Relaxed structures from a DFT study of an O vacancy near the interface of HfO2 on GaN(0001)

They can include metastable forms and reference structures, such as a clean host or a free molecule. Learned potentials proposed many of the starting structures, and made any amorphous part.

A periodic cell (Ga75H4Hf36N75O72, charge +2), relaxed in r2SCAN:
262
Lattice="11.4785 0 0 -0.4415 11.47 0 0.3635 -0.1144 23.3649" pbc="T T T"
N 6.695 0.449 0.05
N 0.583 1.721 0.106
N 8.894 2.674 0.089
N 5.689 3.461 0.128
N 4.838 6.443 0.146
N 10.249 7.898 0.067
N 7.008 8.651 0.139
N 4.144 9.377 0.121
N 0.968 10.32 0.092
N 2.539 4.054 0.203
N 11.002 4.79 0.199
N 3.628 1.042 0.282
N 7.992 5.657 0.293
N 1.842 7.101 0.285
N 9.32 10.993 0.28
Ga 0.518 8.501 0.725
Ga 8.831 9.117 0.688
Ga 2.786 10.646 0.717
Ga 8.461 0.902 0.769
Ga 5.362 1.678 0.839
Ga 10.686 3.002 0.808
Ga 7.483 3.833 0.816
Ga 4.33 4.65 0.81
Ga 9.824 6.145 0.834
Ga 5.828 10.09 0.79
Ga 0.096 0.025 0.935
Ga 2.241 2.259 0.943
Ga 1.237 5.324 0.918
Ga 6.621 6.896 0.944
Ga 3.577 7.695 0.956
N 8.462 0.806 2.73
N 0.503 8.448 2.721
N 8.883 9.182 2.694
N 2.736 10.714 2.72
N 0.067 0.011 2.836
N 5.371 1.577 2.773
N 10.67 3.045 2.789
N 7.559 3.853 2.772
N 4.435 4.627 2.778
N 1.355 5.365 2.846
N 9.77 6.145 2.793
N 6.66 6.9 2.845
N 5.823 10.01 2.752
N 2.271 2.295 2.857
N 3.587 7.68 2.863
Ga 6.709 0.308 3.404
Ga 3.617 1.013 3.413
Ga 8.897 2.573 3.411
Ga 5.788 3.364 3.41
Ga 11.067 4.84 3.438
Ga 8.014 5.629 3.435
Ga 1.796 7.166 3.423
Ga 10.216 7.938 3.384
Ga 7.134 8.71 3.395
Ga 4.064 9.478 3.413
Ga 0.979 10.202 3.402
Ga 9.313 10.96 3.385
Ga 0.493 1.796 3.473
Ga 2.696 4.099 3.454
Ga 4.896 6.385 3.465
N 9.342 10.965 5.349
N 6.719 0.271 5.355
N 3.624 1.021 5.363
N 0.509 1.792 5.412
N 8.913 2.558 5.374
N 5.82 3.331 5.36
N 2.723 4.089 5.404
N 11.098 4.843 5.401
N 8.018 5.621 5.386
N 4.929 6.384 5.404
N 1.829 7.146 5.381
N 10.223 7.917 5.358
N 7.144 8.682 5.355
N 4.066 9.445 5.368
N 0.966 10.202 5.365
Ga 11.547 -0.001 6.001
Ga 8.479 0.774 6.01
Ga 5.397 1.539 5.985
Ga 2.29 2.288 5.995
Ga 10.667 3.064 6.049
Ga 7.589 3.829 6.003
Ga 4.503 4.593 6.011
Ga 1.388 5.361 6.016
Ga 9.784 6.132 6.011
Ga 6.7 6.905 6.015
Ga 3.599 7.662 6
Ga 0.507 8.419 5.996
Ga 8.902 9.191 6.004
Ga 5.833 9.958 5.996
Ga 2.736 10.709 5.991
N 5.426 1.518 7.933
N 2.306 2.274 7.944
N 2.744 10.696 7.94
N 11.563 0.002 7.97
N 8.5 0.76 7.971
N 10.694 3.055 8.029
N 7.618 3.813 7.955
N 4.539 4.577 7.957
N 1.409 5.344 7.992
N 9.789 6.113 7.981
N 6.709 6.896 7.984
N 3.607 7.642 7.967
N 0.515 8.397 7.959
N 8.912 9.19 7.969
N 5.844 9.939 7.951
Ga 3.661 1.016 8.535
Ga 2.772 4.054 8.533
Ga 0.973 10.189 8.541
Ga 6.74 0.241 8.602
Ga 0.56 1.772 8.617
Ga 8.914 2.534 8.629
Ga 5.866 3.291 8.583
Ga 11.115 4.855 8.626
Ga 8.015 5.593 8.598
Ga 4.938 6.368 8.588
Ga 1.845 7.135 8.586
Ga 10.216 7.904 8.581
Ga 7.157 8.681 8.629
Ga 4.082 9.431 8.563
Ga 9.367 10.96 8.635
N 3.706 1.003 10.463
N 5.907 3.269 10.531
N 2.826 4.029 10.466
N 10.21 7.892 10.537
N 4.087 9.427 10.514
N 0.983 10.159 10.489
N 6.779 0.218 10.553
N 0.606 1.771 10.629
N 8.932 2.52 10.607
N 11.129 4.866 10.649
N 7.99 5.573 10.56
N 4.918 6.363 10.557
N 1.83 7.115 10.607
N 7.164 8.687 10.61
N 9.399 10.953 10.619
Ga 2.757 10.709 11.041
Ga 2.444 2.268 11.119
Ga 10.699 3.048 11.136
Ga 4.583 4.537 11.128
Ga 1.502 5.253 11.075
Ga 3.618 7.675 11.127
Ga 0.479 8.418 11.064
Ga 11.624 -0.054 11.194
Ga 5.463 1.494 11.167
Ga 9.72 6.129 11.197
Ga 6.698 6.899 11.151
Ga 5.811 9.963 11.247
Ga 8.501 0.731 11.266
Ga 7.621 3.794 11.251
Ga 8.927 9.172 11.255
O 2.557 10.935 12.835
O 4.899 4.224 12.95
O 2.109 5.166 12.874
O 9.177 6.52 12.95
H 9.117 9.198 12.891
O 5.496 1.237 12.973
O 2.644 2.323 13.015
O 10.67 2.89 13
O 6.367 6.937 12.983
O 3.378 7.956 13.011
O 0.33 8.405 13.052
O 5.655 9.943 13.104
O -0.026 11.363 13.052
O 8.466 0.735 13.165
O 7.783 3.854 13.187
Hf 0.714 1.752 13.823
Hf 1.74 6.956 13.771
Hf 4.019 0.708 14.097
Hf 10.116 7.636 14.139
Hf 6.465 5.226 14.178
Hf 5.165 8.094 14.178
Hf 9.039 2.585 14.295
Hf 3.393 4.22 14.271
Hf 1.3 10.16 14.363
O 11.353 6.126 14.479
Hf 6.945 11.115 14.548
O 4.57 6.05 14.584
O 6.891 8.994 14.9
O 1.97 0.719 15.107
O 10.635 1.406 15.115
O 1.395 3.263 15.093
O 3.164 10.32 15.105
O 2.275 5.713 15.299
O 4.062 2.428 15.4
O 1.509 8.232 15.355
O 5.598 0.223 15.523
O 7.641 1.678 15.477
O 5.988 4.062 15.748
O 7.154 6.434 15.71
O 9.723 3.904 15.754
O -0.144 10.133 15.766
O 8.496 10.697 15.849
Hf 0.36 4.739 15.986
O 9.724 7.973 16.134
O 4.301 8.263 16.103
Hf 5.966 2.091 16.596
Hf 10.534 0.129 16.663
Hf 7.708 8.566 16.683
Hf 2.482 2.055 16.827
Hf 2.933 6.95 16.816
Hf 4.209 10.275 16.848
O 0.739 6.487 17.086
O 2.222 4.127 17.242
Hf 0.075 8.557 17.183
O 6.195 9.884 17.165
Hf 6.484 5.374 17.425
O 4.435 5.728 17.379
O 3.433 0.302 17.616
O 0.814 1.435 17.648
O 7.142 3.283 17.719
Hf 9.095 3.57 17.779
O 2.114 8.748 17.805
O 9.801 1.581 17.93
O 11.125 4.254 17.886
O 6.919 7.324 18.135
O 5.991 0.722 18.241
O 10.783 10.177 18.197
O 4.053 2.583 18.251
O 8.3 9.651 18.449
O 8.399 5.397 18.454
Hf 3.604 4.487 18.843
O 4.405 9.786 18.889
Hf 0.638 5.662 19.01
O 2.554 6.405 18.979
O 11.188 7.484 19.108
Hf 6.45 10.337 19.151
Hf 11.41 2.294 19.287
O 5.612 4.724 19.329
Hf 4.308 0.832 19.534
O 1.606 3.726 19.614
O 9.685 3.305 19.724
Hf 2.823 8.874 19.696
Hf 8.018 6.969 19.861
Hf 9.647 10.34 19.869
O 11.344 0.566 20.322
O 2.426 10.725 20.34
O 8.373 0.031 20.384
O 6.64 8.713 20.413
O 9.202 8.44 20.613
O 5.318 11.322 20.71
O 5.363 2.28 20.77
O 4.078 7.725 20.899
O 2.596 1.618 20.987
O 3.582 4.673 21.024
O 9.627 5.905 21.008
O 0.859 5.767 21.102
O 1.563 8.14 21.108
Hf 5.899 4.191 21.244
O 11.135 9.776 21.207
O 11.435 2.992 21.338
O 7.699 3.291 21.287
O 6.777 6.215 21.25
Hf 10.974 7.653 21.262
Hf 7.065 1.174 21.43
Hf 0.955 11.331 21.547
Hf 9.696 3.935 21.63
Hf 1.893 3.34 21.665
Hf 2.651 6.515 21.674
Hf 5.787 7.979 22.013
H 3.981 1.054 22.634
H 9.76 10.906 22.63
H 8.235 5.775 22.668

A periodic cell (Ga75H4Hf36N75O72, charge +1, net moment 1 μB), relaxed in r2SCAN:
262
Lattice="11.4785 0 0 -0.4415 11.47 0 0.3635 -0.1144 23.3649" pbc="T T T"
N 8.905 2.645 0.044
N 10.239 7.879 0.035
N 6.701 0.422 0.06
N 0.602 1.68 0.097
N 5.728 3.398 0.097
N 10.979 4.777 0.118
N 1.801 7.027 0.102
N 0.977 10.276 0.079
N 2.557 3.962 0.211
N 8.009 5.634 0.241
N 4.87 6.37 0.162
N 6.977 8.616 0.17
N 4.125 9.328 0.165
N 3.649 0.984 0.332
N 9.322 10.963 0.273
Ga 0.529 8.444 0.676
Ga 8.803 9.092 0.657
Ga 2.783 10.598 0.746
Ga 8.467 0.87 0.761
Ga 10.702 2.966 0.77
Ga 7.504 3.807 0.794
Ga 4.339 4.581 0.784
Ga 1.259 5.285 0.831
Ga 9.829 6.141 0.82
Ga 5.823 10.057 0.8
Ga 5.376 1.632 0.862
Ga 3.504 7.591 0.888
Ga -0.343 11.449 0.919
Ga 2.256 2.201 0.965
Ga 6.625 6.866 0.951
N 8.467 0.786 2.723
N 0.507 8.414 2.683
N 8.882 9.158 2.679
N 2.731 10.682 2.735
N 5.377 1.553 2.791
N 10.676 3.027 2.752
N 7.569 3.833 2.752
N 4.442 4.586 2.759
N 1.355 5.339 2.781
N 9.772 6.122 2.768
N 6.666 6.87 2.849
N 3.568 7.632 2.81
N 5.82 9.986 2.761
N -0.374 11.453 2.822
N 2.27 2.26 2.872
Ga 6.714 0.281 3.409
Ga 3.62 0.982 3.424
Ga 8.905 2.554 3.399
Ga 5.798 3.343 3.411
Ga 2.693 4.076 3.429
Ga 11.077 4.822 3.414
Ga 8.02 5.606 3.434
Ga 4.889 6.354 3.438
Ga 1.788 7.131 3.407
Ga 10.217 7.92 3.368
Ga 7.137 8.686 3.393
Ga 4.058 9.43 3.392
Ga 0.973 10.168 3.396
Ga 9.314 10.932 3.376
Ga 0.49 1.77 3.464
N 10.224 7.906 5.341
N 4.063 9.42 5.349
N 9.342 10.949 5.338
N 6.721 0.255 5.355
N 3.625 1.005 5.368
N 0.505 1.781 5.401
N 8.917 2.549 5.362
N 5.825 3.323 5.359
N 2.719 4.081 5.382
N 11.098 4.837 5.378
N 8.027 5.61 5.381
N 4.925 6.371 5.381
N 1.823 7.132 5.364
N 7.146 8.667 5.355
N 0.961 10.184 5.356
Ga 11.545 -0.013 5.997
Ga 8.483 0.76 6.004
Ga 5.399 1.526 5.981
Ga 2.288 2.281 5.987
Ga 10.67 3.062 6.044
Ga 7.596 3.823 6.005
Ga 4.497 4.587 6.003
Ga 1.387 5.351 6.014
Ga 9.79 6.129 6.019
Ga 6.697 6.889 6.011
Ga 3.596 7.645 5.998
Ga 0.502 8.404 6.004
Ga 8.905 9.177 6.011
Ga 5.827 9.939 5.995
Ga 2.736 10.686 5.985
N 5.427 1.515 7.924
N 2.305 2.281 7.935
N 4.528 4.583 7.948
N 5.835 9.932 7.949
N 2.746 10.689 7.929
N 11.559 0.006 7.958
N 8.502 0.757 7.96
N 10.698 3.068 8.02
N 7.623 3.821 7.956
N 1.405 5.349 7.98
N 9.795 6.13 7.989
N 6.705 6.886 7.974
N 3.604 7.639 7.958
N 0.508 8.4 7.962
N 8.915 9.189 7.973
Ga 3.656 1.011 8.523
Ga 2.762 4.064 8.541
Ga 0.971 10.195 8.544
Ga 6.742 0.235 8.592
Ga 0.558 1.774 8.612
Ga 8.92 2.531 8.614
Ga 5.858 3.296 8.561
Ga 11.117 4.871 8.644
Ga 8.025 5.607 8.617
Ga 4.933 6.373 8.602
Ga 1.842 7.141 8.601
Ga 10.217 7.918 8.642
Ga 7.156 8.673 8.628
Ga 4.074 9.422 8.582
Ga 9.368 10.96 8.648
N 3.701 1.011 10.446
N 6.781 0.219 10.544
N 5.892 3.28 10.499
N 2.813 4.052 10.479
N 4.07 9.422 10.538
N 0.985 10.201 10.474
N 0.606 1.788 10.611
N 8.941 2.523 10.586
N 8.01 5.599 10.581
N 4.91 6.373 10.571
N 1.826 7.133 10.586
N 10.21 7.94 10.607
N 7.153 8.679 10.582
N 9.397 10.977 10.622
N 11.134 4.894 10.659
Ga 5.458 1.502 11.132
Ga 2.441 2.279 11.11
Ga 10.71 3.071 11.118
Ga 4.577 4.544 11.125
Ga 1.506 5.292 11.114
Ga 0.504 8.467 11.124
Ga 2.75 10.724 11.059
Ga 11.622 -0.035 11.208
Ga 7.616 3.799 11.183
Ga 6.693 6.91 11.175
Ga 3.591 7.669 11.196
Ga 5.815 9.947 11.224
Ga 8.498 0.744 11.259
Ga 9.739 6.177 11.286
Ga 8.89 9.203 11.349
O 5.494 1.256 12.93
O 2.093 5.248 12.931
H 8.749 9.396 12.906
O 2.582 10.986 12.854
O 2.651 2.343 12.996
O 10.688 2.903 12.982
O 4.878 4.235 12.951
O 9.288 6.445 13.047
O 6.377 6.912 13.018
O 0.659 8.624 13.003
O 0.425 -0.042 13.071
O 7.711 3.72 13.088
O 3.374 7.862 13.082
O 5.721 9.909 13.084
O 8.417 0.791 13.219
Hf 0.752 1.796 13.84
Hf 1.471 6.993 13.887
Hf 4.056 0.764 14.1
Hf 6.474 5.149 14.139
Hf 9.017 2.576 14.196
Hf 5.065 7.98 14.227
Hf 3.368 4.305 14.29
Hf 1.319 10.148 14.36
Hf 6.955 10.918 14.469
O 4.643 6.024 14.669
O 11.364 6 14.652
Hf 9.299 6.18 14.943
O 6.749 8.95 15.005
O 2.02 0.754 15.109
O 1.51 3.29 15.07
O 3.269 10.368 15.104
O 10.647 1.556 15.168
O 4.127 2.471 15.41
O 2.318 5.806 15.422
O 5.813 0.334 15.511
O 9.713 4.174 15.544
O 1.477 8.242 15.482
O 7.296 6.493 15.744
O 6.119 4.102 15.833
O -0.116 10.203 15.8
O 7.96 2.1 15.891
O 8.48 10.684 15.873
Hf 0.579 4.734 16.127
O 9.648 7.898 16.206
O 4.257 8.29 16.234
Hf 10.574 0.161 16.634
Hf 5.977 2.183 16.73
Hf 7.725 8.551 16.714
Hf 2.533 2.037 16.826
Hf 4.324 10.346 16.833
Hf 2.875 7.035 16.979
O 2.286 4.083 17.247
Hf 11.392 8.575 17.154
O 4.438 5.706 17.332
O 6.27 9.917 17.252
Hf 9.035 3.303 17.425
O 0.467 6.423 17.378
Hf 6.441 5.373 17.514
O 3.521 0.347 17.615
O 0.816 1.391 17.576
O 11.126 3.92 17.719
O 8.862 5.379 17.928
O 1.911 8.749 17.916
O 7.115 3.391 17.981
O 9.778 1.496 18.061
O 4.224 2.644 18.182
O 6.99 7.248 18.193
O 10.634 10.241 18.166
O 6.055 0.744 18.283
O 8.233 9.441 18.704
Hf 3.512 4.531 18.859
Hf 10.635 5.642 18.923
O 4.411 9.831 18.871
O 2.788 6.555 19.066
O 10.433 7.689 19.056
Hf 11.461 2.353 19.232
Hf 6.436 10.424 19.213
O 5.541 4.851 19.393
Hf 4.34 0.906 19.569
O 1.801 3.307 19.582
O 9.859 3.674 19.661
Hf 2.843 8.882 19.672
Hf 9.655 10.468 19.914
Hf 7.985 7.484 19.957
O 11.429 0.622 20.317
O 2.428 10.746 20.281
O 8.355 0.144 20.385
O 6.474 8.823 20.514
O 5.439 2.394 20.74
O 0.496 5.84 20.705
O 5.743 -0.051 20.755
O 9.463 6.055 20.819
O 1.4 8.19 20.934
O 3.413 4.675 21.027
O 3.939 7.739 21.051
O 9.066 8.779 21.053
O 2.824 1.501 21.174
Hf 6.009 4.306 21.244
O 6.792 6.34 21.221
Hf 10.881 7.772 21.229
O 11.16 9.848 21.158
O 11.468 2.981 21.34
O 7.792 3.403 21.258
Hf 2.364 6.452 21.339
Hf 7.065 1.278 21.477
Hf 1.013 11.316 21.544
Hf 1.966 3.186 21.65
Hf 9.796 4.02 21.666
Hf 5.657 7.932 22.083
H 8.196 5.79 22.631
H 9.762 10.864 22.624
H 3.978 0.991 22.684

A periodic cell (Ga75H4Hf36N75O72), relaxed in r2SCAN:
262
Lattice="11.4785 0 0 -0.4415 11.47 0 0.3635 -0.1144 23.3649" pbc="T T T"
N 8.902 2.643 0.018
N 10.248 7.882 0.02
N 6.708 0.425 0.061
N 0.597 1.678 0.074
N 5.738 3.393 0.085
N 10.986 4.783 0.101
N 1.814 7.035 0.082
N 0.983 10.282 0.079
N 2.563 3.97 0.198
N 8.016 5.639 0.223
N 4.878 6.377 0.154
N 6.987 8.623 0.164
N 4.133 9.335 0.167
N 3.651 0.987 0.32
N 9.327 10.963 0.267
Ga 8.814 9.092 0.645
Ga 10.696 2.972 0.736
Ga 0.539 8.446 0.66
Ga 2.786 10.601 0.74
Ga 8.474 0.872 0.752
Ga 7.512 3.808 0.772
Ga 4.349 4.581 0.763
Ga 1.266 5.296 0.811
Ga 9.837 6.145 0.801
Ga 5.833 10.065 0.795
Ga 5.38 1.633 0.852
Ga 2.255 2.207 0.94
Ga 6.632 6.869 0.94
Ga 3.509 7.593 0.878
Ga -0.341 11.447 0.914
N 8.473 0.783 2.715
N 10.679 3.026 2.729
N 7.574 3.832 2.736
N 4.446 4.584 2.743
N 0.511 8.41 2.672
N 8.888 9.153 2.669
N 2.733 10.679 2.729
N 5.378 1.55 2.781
N 1.358 5.34 2.765
N 9.776 6.121 2.752
N 6.671 6.868 2.839
N 3.571 7.63 2.802
N 5.826 9.982 2.755
N -0.37 11.45 2.816
N 2.27 2.258 2.85
Ga 6.718 0.279 3.397
Ga 3.619 0.981 3.41
Ga 0.49 1.77 3.449
Ga 8.91 2.554 3.385
Ga 5.802 3.341 3.394
Ga 2.694 4.074 3.411
Ga 11.081 4.819 3.397
Ga 8.026 5.602 3.421
Ga 4.892 6.351 3.426
Ga 1.79 7.128 3.401
Ga 10.223 7.915 3.36
Ga 7.144 8.682 3.387
Ga 4.062 9.427 3.383
Ga 0.976 10.161 3.389
Ga 9.318 10.927 3.369
N 6.724 0.247 5.34
N 8.92 2.542 5.348
N 5.825 3.318 5.343
N 10.227 7.896 5.334
N 7.153 8.659 5.348
N 4.065 9.411 5.338
N 9.345 10.936 5.329
N 3.621 0.997 5.353
N 0.505 1.774 5.386
N 2.716 4.075 5.364
N 11.101 4.831 5.362
N 8.031 5.603 5.369
N 4.926 6.365 5.367
N 1.822 7.124 5.358
N 0.96 10.17 5.35
Ga 11.546 -0.021 5.99
Ga 8.487 0.751 5.989
Ga 5.399 1.517 5.962
Ga 2.288 2.276 5.977
Ga 10.674 3.059 6.035
Ga 7.597 3.816 5.993
Ga 4.492 4.58 5.988
Ga 1.386 5.342 6.012
Ga 9.794 6.12 6.016
Ga 6.698 6.879 6.002
Ga 3.595 7.636 5.991
Ga 0.5 8.391 6.011
Ga 8.913 9.164 6.014
Ga 5.829 9.932 5.983
Ga 2.735 10.677 5.974
N 11.558 -0.008 7.946
N 8.507 0.741 7.937
N 5.424 1.499 7.898
N 2.306 2.27 7.92
N 7.619 3.809 7.941
N 4.516 4.574 7.927
N 3.6 7.626 7.948
N 5.836 9.922 7.931
N 2.741 10.671 7.915
N 10.703 3.065 8.005
N 1.402 5.337 7.978
N 9.798 6.115 7.985
N 6.704 6.873 7.963
N 0.498 8.377 7.972
N 8.925 9.168 7.978
Ga 3.654 0.995 8.507
Ga 5.843 3.283 8.532
Ga 2.756 4.051 8.547
Ga 0.965 10.178 8.541
Ga 6.747 0.227 8.577
Ga 0.558 1.762 8.602
Ga 8.927 2.516 8.592
Ga 8.03 5.596 8.611
Ga 4.929 6.358 8.592
Ga 1.843 7.124 8.614
Ga 7.156 8.662 8.616
Ga 4.075 9.408 8.571
Ga 11.117 4.864 8.667
Ga 10.211 7.886 8.68
Ga 9.368 10.948 8.65
N 3.699 0.983 10.422
N 6.791 0.215 10.517
N 8.949 2.508 10.545
N 5.862 3.261 10.455
N 2.806 4.03 10.481
N 4.076 9.406 10.52
N 0.974 10.173 10.467
N 0.603 1.769 10.585
N 8.007 5.584 10.568
N 4.904 6.355 10.554
N 1.831 7.114 10.596
N 7.153 8.669 10.56
N 9.394 10.962 10.62
N 11.134 4.888 10.683
N 10.195 7.884 10.667
Ga 2.746 10.698 11.042
Ga 5.457 1.485 11.107
Ga 2.439 2.247 11.105
Ga 10.71 3.053 11.108
Ga 7.594 3.765 11.106
Ga 4.57 4.527 11.133
Ga 6.685 6.897 11.143
Ga 0.501 8.441 11.143
Ga 11.623 -0.046 11.206
Ga 1.518 5.27 11.163
Ga 3.6 7.658 11.201
Ga 5.821 9.947 11.201
Ga 8.501 0.749 11.279
Ga 8.882 9.193 11.347
Ga 9.7 6.119 11.401
O 2.602 10.922 12.836
O 5.508 1.227 12.902
O 4.905 4.236 12.943
H 8.754 9.351 12.907
O 2.664 2.236 12.967
O 10.703 2.922 12.961
O 7.617 3.64 12.961
O 2.164 5.25 12.96
O 6.42 6.913 12.98
O 0.68 8.609 13.01
O 0.452 -0.037 13.055
O 3.426 7.87 13.081
O 5.768 9.921 13.054
O 8.424 0.825 13.196
O 9.157 6.125 13.2
Hf 0.737 1.807 13.852
Hf 1.528 6.99 13.898
Hf 4.044 0.763 14.05
Hf 6.648 5.136 14.092
Hf 9.006 2.797 14.21
Hf 5.136 7.969 14.214
Hf 3.536 4.344 14.382
Hf 1.334 10.152 14.355
Hf 6.985 10.972 14.416
O 4.746 6.043 14.66
O 11.411 6.067 14.683
O 1.601 3.287 15.041
O 6.764 9 14.997
O 2.018 0.738 15.107
O 10.659 1.521 15.146
O 3.291 10.396 15.097
Hf 9.353 6.015 15.159
O 4.155 2.412 15.398
O 2.397 5.844 15.43
O 5.863 0.342 15.507
O 10.131 4.053 15.539
O 1.518 8.274 15.493
O 5.957 4.099 15.748
O 7.294 6.544 15.697
O -0.119 10.209 15.785
O 7.996 2.138 15.879
O 8.48 10.685 15.885
Hf 0.672 4.718 16.102
O 9.679 7.916 16.24
O 4.276 8.309 16.235
Hf 10.572 0.178 16.604
Hf 6.024 2.205 16.686
Hf 7.768 8.591 16.68
Hf 2.571 2.014 16.801
Hf 4.364 10.354 16.805
Hf 2.864 7.089 16.995
Hf -0.064 8.607 17.139
O 2.382 4.062 17.208
O 4.438 5.753 17.327
O 6.284 9.894 17.286
Hf 9.115 3.354 17.35
Hf 6.415 5.409 17.39
O 0.564 6.454 17.37
O 3.567 0.349 17.604
O 0.864 1.397 17.595
O 9.114 5.445 17.593
O 11.275 3.948 17.76
O 7.176 3.515 17.876
O 1.944 8.797 17.936
O 9.821 1.542 18.043
O 4.263 2.643 18.184
O 7.108 7.201 18.171
O 10.659 10.27 18.163
O 6.124 0.793 18.286
O 8.257 9.463 18.717
Hf 3.549 4.535 18.838
Hf 10.716 5.684 18.867
O 4.429 9.92 18.888
O 10.522 7.73 19.048
O 2.806 6.561 19.084
Hf 11.486 2.387 19.2
Hf 6.471 10.471 19.213
O 5.577 4.866 19.346
Hf 4.385 0.917 19.541
O 1.837 3.365 19.58
O 9.852 3.755 19.59
Hf 2.869 8.949 19.684
Hf 9.692 10.501 19.905
Hf 7.985 7.537 19.963
O 11.453 0.654 20.317
O 2.445 10.794 20.302
O 8.392 0.185 20.39
O 6.481 8.857 20.515
O 5.467 2.417 20.722
O 0.521 5.855 20.712
O 9.467 6.091 20.75
O 5.782 -0.017 20.766
O 1.429 8.216 20.931
O 3.484 4.692 21.028
O 3.963 7.781 21.038
O 9.101 8.813 21.05
O 2.834 1.546 21.175
O 7.803 3.447 21.236
Hf 5.993 4.34 21.195
O 6.794 6.369 21.214
Hf 10.912 7.802 21.201
O 11.192 9.877 21.155
O 11.461 3.019 21.295
Hf 2.396 6.471 21.294
Hf 7.093 1.318 21.482
Hf 1.459 -0.1 21.551
Hf 1.973 3.228 21.625
Hf 9.79 4.066 21.601
Hf 5.667 7.951 22.081
H 8.187 5.798 22.616
H 9.768 10.862 22.618
H 3.986 0.992 22.672
